Calculated properties

ωB97X-D3(BJ) predicts that the encounter complex of HfCl$_4$ and CH$_3$CH(CH$_3$)OH in the gas-phase protolysis yielding Hf(CH$_3$CH(CH$_3$)O)Cl$_3$ and HCl (spin-zero state) has a scissile Hf–Cl bond distance of 2.37 angstrom, a Mayer bond order of the Hf–Cl bond broken in the reaction of 1.00, a scissile H–O bond distance of 0.97 angstrom, a Mayer bond order of the H–O bond broken in the reaction of 0.94, a r_Hf–O (bond formed during the reaction) of 2.27 angstrom and a Hf-O Mayer bond order (bond formed by the reaction) of 0.35.